* (001)-oriented Si with an otherwise Cl-saturated 2×1 surface reconstruction, reaction NH3(g) → NH2* + H* (dissociative adsorption) at the two atoms of one dimer (bare Si and bare Si), calculated in a cell of 2.36 square nanometers: transition-state theory on HSE06-D3(BJ)//r2SCAN+rVV10 (remark: r2SCAN+rVV10 missed its lab check on barriers) log10 k for the surface reaction of the adsorbed reactant (k in s⁻¹, 400 °C) 5.4, log10 k for the surface reaction of the adsorbed reactant (k in s⁻¹, 600 °C) 7.2, log10 k for the surface reaction of the adsorbed reactant (k in s⁻¹, 800 °C) 8.3, log10 k for the surface reaction of the adsorbed reactant (k in s⁻¹, 1000 °C) 9.0
* α-cristobalite SiO2(101) with 4.9 single silanols per nm², reaction O-Sn(NMe2)3* + H2O → O-Sn(NMe2)2(OH)* + HNMe2 (co-reactant's ligand exchange; following O-H* + Sn(NMe2)4 → O-Sn(NMe2)3* + HNMe2; the grafted Sn is bonded to one O of the surface), 1.63 nm² cell: transition-state theory on ωB97M-V//r2SCAN+rVV10 (remark: r2SCAN+rVV10 missed its lab check on barriers; a barrierless path may exist; a lower path may exist; the products lie above the transition state) log10 k (s⁻¹) for barrier crossing from the adsorbed state, 400 °C 9.7
* H/Si(110) surface, H-covered everywhere but the reaction site, reaction SiH2Cl2(g) → SiHCl2* + H* (dissociative adsorption; SiHCl2 goes to the Ge atom and H to the Si atom) at two bonded surface atoms (bare Si and bare Ge), cell cross-section 1.25 nm² parallel to the surface: transition-state theory on HSE06-D3(BJ)//r2SCAN+rVV10 (remark: r2SCAN+rVV10 missed its lab check on barriers) log10 k (s⁻¹) for barrier crossing from the adsorbed state, 800 °C 9.7, log10 k (s⁻¹) for barrier crossing from the adsorbed state, 1000 °C 10.0
* 4H-SiC(0001), with one OH on each top Si atom, reaction O-H* + HfCl4 → O-HfCl3* + HCl (first ligand exchange), 0.98 nm² cell: transition-state theory on r2SCAN+rVV10 (remark: this method missed its lab check on barriers; on the hexagonally stacked one of this polytype's two terraces) log10 k (s⁻¹) for barrier crossing from the adsorbed state, 100 °C 9.8, log10 k (s⁻¹) for barrier crossing from the adsorbed state, 200 °C 10.4, log10 k (s⁻¹) for barrier crossing from the adsorbed state, 300 °C 10.8, log10 k (s⁻¹) for barrier crossing from the adsorbed state, 400 °C 11.0